DFT results

RPBE//rev-vdW-DF2 gives the reaction RhCp(CO)2* → Rh(cyclo[CCHCHCHCH])(CO)2* + H* on Rh(111) precovered with 1.9 (Cp) per nm² (slab cell with a surface area of 1.57 nm²) an Ea from the adsorbed reactant of 1.06 eV, an apparent activation energy relative to the gas-phase reactant of 0.12 eV and a change in transition-state energy from the clean surface, with both energies relative to the gas of 0.37 eV. rev-vdW-DF2 predicts that the splitting of an adsorbed N₂ molecule into 2 N adatoms on Mo(321) (remark: this method missed its lab check) has an Ea from the adsorbed reactant of 0.22 eV and an apparent activation energy relative to the gas-phase reactant of -1.69 eV. r2SCAN+rVV10//rev-vdW-DF2 gives the elementary step CH₃CH(CH₃)OH* + * → CH₃CH(CH₃)O* + H* on Ni(111) (remark: the same calculation in rev-vdW-DF2 missed its lab check) an Ea from the adsorbed reactant of 0.76 eV and an apparent activation energy relative to the gas-phase reactant of -0.14 eV. RPBE//rev-vdW-DF2 gives the reaction Mo(NH3)(Cp)* → Mo(Cp)* + NH3* on Mo/N-terminated β-Mo2N(001) an Ea from the adsorbed reactant of 0.16 eV.